First-principles data

ordered Cs0.6Li0.4Cl in Imm2 / r²SCAN+rVV10 / theoretical energy band gap: 6.04 eV
niobium gallium carbide (Nb4GaC2) in P63/mmc, (10-10) facet / r2SCAN / surface energy σ: 2.39 J/m^2